DD-PBE0 on HSE06 geometries gives Al on Ti's site next to F on O's site in anatase TiO2 (I41/amd) (charge +1, spin 1/2, about C1 symmetry) (remark: a lower, rearranged state exists) a sum of Al atomic spin populations of -0.01 electrons, a sum of F atomic spin populations of 0.01 electrons, a sum of O atomic spin populations of 1.04 electrons and a sum of Ti atomic spin populations of -0.04 electrons.
r²SCAN on HSE06 geometries gives a Mo interstitial (Mo_i) in alpha-Al2O3 (charge state +2, total spin 1, approximate point group S6) a sum of Al atomic spin populations of 0.03 electrons, a sum of Mo atomic spin populations of 1.53 electrons and a sum of O atomic spin populations of 0.44 electrons.
HSE06 gives a defect pair of a N self-interstitial and Ge replacing Al (N_i–Ge_Al) in wurtzite AlN (Q = +1, S = 1/2, point group ~Cs) a sum of Al atomic spin populations of 0.06 electrons, a sum of Ge atomic spin populations of -0.01 electrons and a sum of N atomic spin populations of 0.94 electrons.
DD-PBE0 on HSE06 geometries predicts that a defect pair of Li replacing Zn and Al replacing Zn (LiZn–AlZn) in InGaZnO4 (#10) (row-ordered Ga/Zn, q = +1, S = 1/2, approximately C1 symmetry) has a sum of Al atomic spin populations of 0.00 electrons, a sum of Ga atomic spin populations of -0.02 electrons, a sum of In atomic spin populations of 0.00 electrons, a sum of Li atomic spin populations of 0.00 electrons, a sum of O atomic spin populations of 1.02 electrons and a sum of Zn atomic spin populations of 0.00 electrons.
r²SCAN on HSE06 geometries predicts that a defect pair of Ti replacing Hf and Al replacing Hf (TiHf–AlHf) in HfZrO4 (#7) (polar orthorhombic polymorph, (001) planes occupied alternately by hafnium and zirconium, defect with net charge 0, electron spin 1/2 and symmetry close to C1) (remark: a lower, rearranged state exists) has a sum of Al atomic spin populations of -0.01 electrons, a sum of Hf atomic spin populations of 0.00 electrons, a sum of O atomic spin populations of 1.03 electrons, a sum of Ti atomic spin populations of -0.01 electrons and a sum of Zr atomic spin populations of -0.01 electrons.